Within r²SCAN+U, the (111) surface of Ba2FeTaO6 in Fm-3m (ending in half a plane of Fe over BaO3) is found to have a surface energy per unit area of 1.36 J/m². Within r²SCAN, the (101) surface of BiOSe in I4/mmm (ending in Bi over O) is found to have a surface energy per unit area of 0.39 J/m².